gaseous VI, name: vanadium monoiodide by ωB97M-V//ωB97X-D3(BJ) (remark: not a one-electron transition, so may not be a spectrum's first strong band) → V 3d AO contribution to the ionized MO (vertical ionization) 81 %, I 5p AO contribution to the ionized MO (vertical ionization) 17 %, RMS radius of the orbital vacated by vertical ionization 1.4 Å
gaseous V(OMe)3, name: trimethoxovanadium by ωB97M-V//ωB97X-D3(BJ) → V 3d AO contribution to the ionized MO (vertical ionization) 78 %, O 2p AO contribution to the ionized MO (vertical ionization) 15 %, RMS radius of the orbital vacated by vertical ionization 1.2 Å